DFT results

[DFT-r2SCAN] CeLuNp2O6 (space group R3): density = 9.35 g/cm³, energy above competing phases = 70 meV/atom, cohesive energy = 6.92 eV/atom
[DFT-r2SCAN] Al2Be3EuO7 (space group Cm): density = 4.86 g/cm³, energy above competing phases = 52 meV/atom, cohesive energy = 6.22 eV/atom
[DFT-PBE] Lu2O6U (space group P42/mnm): density = 8.72 g/cm³, energy above competing phases = -19 meV/atom, cohesive energy = 7.08 eV/atom
[DFT-r2SCAN] Br2CsIn (space group Amm2): density = 4.49 g/cm³, energy above competing phases = 50 meV/atom, cohesive energy = 2.80 eV/atom